Formula	Case	Functional	Remark	Result
A-La$_2$O$_3$	vanadium at the La position, spin magnetic moments of 3 and 4 μB in charge states -1 and -2, respectively, metastable in charge state -1	HSE06 hybrid DFT	it has rearranged away from the named sites; the host also self-traps holes; such values missed their lab check	photoluminescence linewidth at 0 K for recombination of a valence-band hole with the defect in charge state -2 0.50 eV
α-cristobalite SiO$_2$(101) slab with single (Q3) silanols at a coverage of 4.9 nm⁻²	C atom (in a molecule with no bond to the surface; bonded to 3 H and C; one of 4 alike) of intact adsorbed Ni(acac)2, 0.61 nm⁻² coverage	r²SCAN on r²SCAN+rVV10 geometries	-	net Bader charge of the carbon atom in the ground state 0.03 e; C Bader charge (core-hole state, incl. hole charge) -1.13 e; adsorbate's uptake of Bader electrons in response to core ionisation (overstates the charge transfer) 0.05; CLS_max − CLS_min for C 1s over like atoms (initial state) 0.06 eV